r2SCAN+rVV10 predicts that a neutral P vacancy in KSbP2S7 in C2 (33-atom cell) has a net spin magnetization integrated over the cell of 1 μ_B and a maximum local spin moment of 0.211 μ_B. MACE-MPA-0 (machine-learned potential) gives the (110) surface of orthorhombic tridymite (SiO2) in C2221 (4.4 Å film) a surface formation energy of 0.57 J/m2. Measurements on SiO2 (phase not stated) find a mean surface energy of 0.287 J/m².